ZnMoTeO₆ (space group P2₁2₁2, orthorhombic), N at the O position (N_O), Wyck. 4c, x/a = 0.24, y/b = 0.18, z/c = 0.21 | hybrid DFT (HSE06) (remark: further charges may be stable) | trap level Et − Ev (+3/+2): 1.21 eV | trap depth Ec − Et (+3/+2): 2.92 eV | trap level Et − Ev (+2/−1): 1.39 eV | trap depth Ec − Et (+2/−1): 2.74 eV
polar orthorhombic zirconium dioxide, P at the O position (P_O), 4a position with (x, y, z) = (0.13, 0.43, 0.36) | hybrid DFT (HSE06) (remark: further charges may be stable) | trap level Et − Ev (+3/+1): 2.94 eV | trap depth Ec − Et (+3/+1): 2.56 eV | trap level Et − Ev (+1/−1): 3.31 eV | trap depth Ec − Et (+1/−1): 2.19 eV
chalcopyrite zinc tin antimonide, Al at the Sn position (Al_Sn), defect formation energy minimized over growth conditions | r2SCAN+rVV10 with HSE06 band edges | defect formation energy of the 0 charge state for EF at the valence band edge: 0.19 eV | defect formation energy of the -1 charge state for EF at the valence band edge: 0.20 eV
cubic indium(III) oxide, defect pair of C at the O position and W at the In position (C_O–W_In) | hybrid DFT (HSE06) (remark: a level of C_O–W_In may be missing) | complex binding energy for C_O•• + W_In••• + 2 e⁻ -> (C_O-W_In)••• (energy released on pairing): 1.09 eV | complex binding energy for C_O•• + W_In••• + 4 e⁻ -> (C_O-W_In)• (energy released on pairing): 2.67 eV
AgInTeSe (space group Cc), N on Te's site, in the growth that favours it most | r2SCAN+rVV10 with HSE06 band edges | defect formation energy of the 0 charge state for EF at the valence band edge: 3.79 eV | defect formation energy of the -1 charge state for EF at the valence band edge: 3.84 eV
magnesium cadmium sulfide MgCd₂S₃ (space group Imm2, orthorhombic), S on the Cd site (S_Cd) | r2SCAN with HSE06 band edges | unpaired electron number in the q = +2 state: 0.00 | unpaired electron number in the q = +1 state: 1 | unpaired electron number in the q = 0 state: 0.00 | unpaired electron number in the q = -1 state: 1 | unpaired electron number in the q = -2 state: 0.00
hafnium chromium carbide Hf₂Cr₂C₃ (space group C2/m, monoclinic) | DFT (r2SCAN) | closest Cr–C contact distance: 1.97 Å | closest Hf–C contact distance: 2.25 Å
lutetium tungsten oxide Lu₂WO₆ (space group P2/c, monoclinic), neutral O vacancy (V_O), Wyckoff position 4g (0.35, 0.03, 0.07), O-rich limit | DFT (r2SCAN) | unrelaxed formation energy E_f: 5.91 eV | net moment change: 0.0 Bohr magnetons
1T-titanium(IV) sulfide, neutral S vacancy (V_S), S-rich growth conditions | r2SCAN+rVV10 | formation energy: 1.82 eV
IrY₀.₂₆₇Al₀.₇₃₃ (space group Pm3̄m, cubic), substitutionally disordered alloy | DFT (r2SCAN) | heat of formation: -0.86 eV atom⁻¹
Cu₂CdSnSe₃S (space group Cm, monoclinic), F at the Se position (F_Se), 4b position, fractional coordinates 0.14, 0.25, 0.77 | r2SCAN with HSE06 band edges | trap level Et − Ev (+1/0): 0.73 eV | trap depth Ec − Et (+1/0): 0.01 eV
AgIn₂SbTe₂ (space group Cmc2₁, orthorhombic), F at the Te position (F_Te), defect formation energy minimized over growth conditions | r2SCAN+rVV10 with HSE06 band edges | defect formation energy E^f for a mid-gap Fermi level: 1.11 eV